Computed values

PBEsol on r²SCAN geometries run on niobium diboride in P6/mmm, substitutional Si on the Nb site (remark: not checked against measurements) finished: dissolution energy of Si with elemental bulk Si and Nb as reference states = 4.67 eV
PBEsol on r²SCAN geometries run on interstitial Y solute atom in amorphous Si:H with c_H = 10 at.%, q = +2, EF = Eg/2 above the VBM, average of the lowest-energy sites of all cells (remark: not checked against measurements; a learned potential made the glass; charge or spin leaves the guest in some cells; the glass settled further in some cells; this method may prefer other sites) finished: E_sol vs. bulk Y = -1.00 eV, solution energy relative to a free Y atom = -5.61 eV